{"compound": "NiAs-type titanium(II) selenide", "space_group": "P63/mmc, No. 194", "system": "germanium substitutional on titanium (Ge(Ti)), on 1 of 18 sublattice sites", "method": "PET-MAD-S 1.6 (machine-learned potential)", "substitution energy [eV]": 3.07}
{"compound": "CdBi2PbO6", "space_group": "R3, No. 146", "system": "nitrogen substitutional on oxygen (N(O)) (site 1 of 2), on 1 of 24 sublattice sites", "method": "HSE06", "remark": "doubtful: the cells may differ in a second way, such as a distortion that only some of them made, so their differences needn't come from the stated change", "substitution energy [eV]": 4.43}
{"compound": "In2SnTe", "space_group": "I-42d, No. 122", "system": "bismuth substitutional on tin (Bi(Sn)), on 1 of 8 sublattice sites", "method": "SevenNet-0 (machine-learned potential)", "substitution energy [eV]": -0.03}
{"compound": "BaCa2MgSe4", "space_group": "Cmcm, No. 63", "system": "bromine substitutional on selenium (Br(Se)) (next to 4 Ca), on 1 of 16 sublattice sites", "method": "r2SCAN+SOC", "remark": "doubtful: it includes the strain energy of another functional's geometry", "substitution energy [eV]": 0.70}
{"compound": "TaPt", "space_group": "Pmma, No. 51", "system": "zinc substitutional on platinum (Zn(Pt)), on 1 of 16 sublattice sites", "method": "r2SCAN", "substitution energy [eV]": 1.42}
{"compound": "β-dialuminium titanium pentaoxide", "space_group": "Cmcm, No. 63", "system": "calcium substitutional on titanium (Ca(Ti)), on 1 of 6 sublattice sites", "method": "SevenNet-0+D3(BJ) (machine-learned potential)", "substitution energy [eV]": 4.93}
{"compound": "Ti3Nb3Al10", "space_group": "Cmmm", "system": "Ta substituting for Nb (next to 12 Al), 1 in 6", "method": "PBEsol", "substitution energy [eV]": 0.43}
{"compound": "tungsten(IV) oxide", "space_group": "Fm-3m, No. 225", "system": "scandium substitutional on tungsten (Sc(W)), on 1 of 8 sublattice sites", "method": "HSE06", "substitution energy [eV]": -8.48}
{"compound": "TiSi3TaC5", "space_group": "P3m1, No. 156", "system": "nitrogen substitutional on carbon (N(C)) (site 2 of 5), on 1 of 20 sublattice sites", "method": "r2SCAN", "substitution energy [eV]": -1.37}
{"compound": "wolframite-type ScTaO4", "space_group": "P2/c", "system": "Ag substituting for Sc, 1 in 4", "method": "PBEsol", "substitution energy [eV]": 10.38}
{"compound": "CsSnSb", "space_group": "P63mc, No. 186", "system": "bismuth substitutional on antimony (Bi(Sb)), on 1 of 8 sublattice sites", "method": "PBEsol", "substitution energy [eV]": 0.17}
{"compound": "RbKAgP", "space_group": "Amm2, No. 38", "system": "strontium substitutional on rubidium (Sr(Rb)), on 1 of 8 sublattice sites", "method": "optB88-vdW", "remark": "doubtful: it includes the strain energy of another functional's geometry", "substitution energy [eV]": -0.09}
{"compound": "SrLaNiO4", "space_group": "Cmcm, No. 63", "system": "yttrium substitutional on lanthanum (Y(La)), on 1 of 4 sublattice sites", "method": "HSE06", "remark": "doubtful", "substitution energy [eV]": -2.43}
{"compound": "filled skutterudite LaRu4As12", "space_group": "Im-3", "system": "Pt substituting for Ru, 1 in 8", "method": "HSE06", "remark": "doubtful: it includes the strain energy of another functional's geometry", "substitution energy [eV]": -1.13}
{"compound": "AgTaS3", "space_group": "Cmcm, No. 63", "system": "gold substitutional on silver (Au(Ag)), on 1 of 6 sublattice sites", "method": "PBEsol", "substitution energy [eV]": 0.22}
{"compound": "CaZn2GaAl", "space_group": "I-4m2, No. 119", "system": "magnesium substitutional on zinc (Mg(Zn)), on 1 of 10 sublattice sites", "method": "PBEsol", "substitution energy [eV]": 0.82}
{"compound": "Ta2Nb3CN4", "space_group": "P-6m2, No. 187", "system": "vanadium substitutional on niobium (site 2 of 2), on 1 of 12 sublattice sites", "method": "LDA", "remark": "doubtful: it includes the strain energy of another functional's geometry", "substitution energy [eV]": 0.42}
{"compound": "Pt2CuS4", "space_group": "P2/m, No. 10", "system": "cadmium substitutional on copper (Cd(Cu)), on 1 of 4 sublattice sites", "method": "LDA", "remark": "doubtful: it includes the strain energy of another functional's geometry", "substitution energy [eV]": 0.26}
{"compound": "neodymium monophosphide", "space_group": "Fm-3m, No. 225", "system": "lanthanum substitutional on neodymium (La(Nd)), on 1 of 16 sublattice sites", "method": "r2SCAN", "remark": "doubtful", "substitution energy [eV]": -0.02}
{"compound": "B2 RhIn", "system": "sodium substitutional on rhodium (Na(Rh)), on 1 of 16 sublattice sites", "method": "PBEsol", "substitution energy [eV]": 1.35}
{"compound": "beta-cobalt monoaluminide", "system": "germanium substitutional on cobalt (Ge(Co)), on 1 of 16 sublattice sites", "method": "BEEF-vdW", "remark": "doubtful", "substitution energy [eV]": 2.77}
{"compound": "TiSi4TaC6", "space_group": "P3m1, No. 156", "system": "gallium substitutional on silicon (Ga(Si)) (site 1 of 4), on 1 of 16 sublattice sites", "method": "HSE06", "substitution energy [eV]": 1.28}
{"compound": "RhIn5", "space_group": "I4/mcm, No. 140", "system": "magnesium substitutional on indium (Mg(In)) (10-fold site), on 1 of 20 sublattice sites", "method": "PBEsol", "substitution energy [eV]": -0.36}
{"compound": "Sc2SbSe", "space_group": "Pnma, No. 62", "system": "tin substitutional on antimony (Sn(Sb)), on 1 of 8 sublattice sites", "method": "r2SCAN+SOC", "remark": "doubtful: it includes the strain energy of another functional's geometry", "substitution energy [eV]": 0.84}
{"compound": "Ba2CaTaO6", "space_group": "C2/m, No. 12", "system": "sodium substitutional on calcium (Na(Ca)), on 1 of 4 sublattice sites", "method": "optB88-vdW", "remark": "doubtful: it includes the strain energy of another functional's geometry", "substitution energy [eV]": 5.03}
{"compound": "Hg3Zn4Te7", "space_group": "Cm, No. 8", "system": "silver substitutional on zinc (Ag(Zn)) (site 1 of 4), on 1 of 12 sublattice sites", "method": "TM", "remark": "doubtful: it includes the strain energy of another functional's geometry", "substitution energy [eV]": 1.02}
{"compound": "LaNiAl", "space_group": "P21/c", "system": "Zn substituting for Al, 1 in 8", "method": "PBEsol", "substitution energy [eV]": 0.56}
{"compound": "Hf4NiGe4", "space_group": "C2/m", "system": "W substituting for Hf (14-fold site), 1 in 12", "method": "PET-OMAD-S (machine-learned potential)", "substitution energy [eV]": 2.26}
{"compound": "Ti2AlN", "space_group": "P63/mmc, No. 194", "system": "silicon substitutional on aluminum (Si(Al)), on 1 of 8 sublattice sites", "method": "PET-OMat-S (machine-learned potential)", "substitution energy [eV]": -0.12}
{"compound": "Ca2LaRuO6", "space_group": "R-3", "system": "Co substituting for Ru, 1 in 4", "method": "PBEsol", "remark": "doubtful", "substitution energy [eV]": 1.47}
{"compound": "PbMn2O6", "space_group": "P-31m, No. 162", "system": "vanadium substitutional on manganese, on 1 of 6 sublattice sites", "method": "rev-vdW-DF2", "remark": "not the ground state; doubtful: it includes the strain energy of another functional's geometry", "substitution energy [eV]": -2.81}
{"compound": "β-CuCNS", "space_group": "R3m, No. 160", "system": "indium substitutional on copper (In(Cu)), on 1 of 8 sublattice sites", "method": "r2SCAN+SOC", "substitution energy [eV]": 0.82}